Simulation summary

Formula & Case & Method & Remark & (+1/0) charge-state transition level above the valence-band edge of β-Ga$_{2}$O$_{3}$ [eV] \\
\hline
interstitial H close to the a-SiO$_{2}$/($\bar{2}$01)-oriented β-Ga$_{2}$O$_{3}$ interface & on the a-SiO$_{2}$ side, 5.9 Å from interface 2, bonds: 1 O at charge +1, 1 Si at charge -1 & HISS & one site in one model; one charge is only metastable; its depth differs with its charge; the same calculation in HSE06 missed its lab check & 5.74 \\